{"compound": "ReAl", "space_group": "P4/nmm", "method": "r2SCAN meta-GGA", "electron-phonon resistivity at 300 K [uOhm cm]": 34.4}
{"compound": "YbNi₂Al₃", "space_group": "P6/mmm", "method": "r2SCAN meta-GGA", "highest magnetic moment on any atom [Bohr magnetons]": 0.30, "magnetic polarization J [T]": 0.00, "unsigned degree of spin polarisation at E_F [%]": 0.0, "energetic preference for ferromagnetism over the lowest-lying alternative ordering [meV per magnetic atom]": -12}
{"compound": "AgPtO₃", "space_group": "Cmmm", "method": "HSE06 hybrid DFT", "crystallographic density D_x [g/cc]": 9.80, "E_hull (compound itself excluded from the hull) [meV per atom]": 71}
{"compound": "NaCu₂S₂", "space_group": "P4₂/m", "method": "r2SCAN+rVV10", "E_hull (compound itself excluded from the hull) [meV per atom]": 91, "Fermi-level density of states [per eV per atom]": 0.32}
{"compound": "Cs₂VO₃F", "space_group": "Cm", "method": "r2SCAN+rVV10", "formation energy [eV atom⁻¹]": -2.62}
{"compound": "HfGeO4", "space_group": "I41/a", "method": "r2SCAN meta-GGA", "r2SCAN electronic dielectric constant": 4.34}
{"compound": "K₂HgO₂", "space_group": "I4/mmm", "system": "carriers: holes", "method": "a model fitted to full electron-phonon transport (PBEsol, on bands fitted to HSE06's, with spin-orbit coupling)", "optimised power factor S²σ for hole doping (directional mean, model calibrated on full matrix elements) [μW/(cm K²)]": 2.0}
{"compound": "Na4BiGaO6", "space_group": "C2", "method": "HSE06 hybrid DFT", "formation energy [eV atom⁻¹]": -1.52}
{"compound": "Li₃CaC₂", "space_group": "P1̄", "method": "r2SCAN meta-GGA", "formation energy [eV atom⁻¹]": -0.04}
{"compound": "ZnNH", "space_group": "P4/nmm", "method": "rev-vdW-DF2", "net spin moment [Bohr magnetons per atom]": 0.00}
{"compound": "Na₃Sm₂(BO₃)₃", "space_group": "Ima2", "method": "r2SCAN meta-GGA", "optical permittivity ε_opt": 3.00, "lowest optical phonon frequency ω_opt(Γ) [cm⁻¹]": 69, "top of the phonon spectrum at Γ with the LO–TO correction applied [cm⁻¹]": 1398, "average frequency of the IR-active modes [cm⁻¹]": 106}
{"compound": "Mg₃TiN₃F", "space_group": "R3m", "method": "HSE06 hybrid DFT", "theoretical E_g [eV]": 2.77}